Simulation summary

At the r2SCAN meta-GGA level, the NiCu₂Be₂(110) surface (P4/mbm) (no spin) shows a work function of 4.68 eV.
According to r2SCAN meta-GGA, the Ir₅Ge₃(101) surface (I4/mcm) has a work function of 4.93 eV.
At the r2SCAN meta-GGA level, the E-phase TiNiSi(210) surface (no spin) shows a work function of 4.61 eV.
At the r2SCAN+rVV10 level, the (10-11) surface of Cs2Ba (P63/mmc) shows a work function of 2.13 eV.
At the r2SCAN meta-GGA level, the Na₆Cu₇O₁₄(100) surface (C2/m) shows a work function of 5.84 eV.
At the r2SCAN meta-GGA level, the Mo₂SiO₆(310) surface (Pbcn) shows a work function of 5.59 eV.
At the r2SCAN meta-GGA level, the Mg₂Ni₃Pt(101̄7) surface (R3̄m) shows a work function of 4.02 eV.
According to r2SCAN meta-GGA, the NiAs-type niobium monosulfide(101̄2) surface has a work function of 3.62 eV.
According to r2SCAN meta-GGA, the Pd₂Cu(103) surface (I4/mmm) has a work function of 5.11 eV.
According to r2SCAN meta-GGA, the cementite-type triiron boride(100) surface has a work function of 4.02 eV.
According to r2SCAN meta-GGA, the V₃W₂Re₂Os₂Al(100) surface (I4/mmm) has a work function of 4.94 eV.
According to r2SCAN meta-GGA, the L12 MgAg₃(110) surface has a work function of 4.09 eV.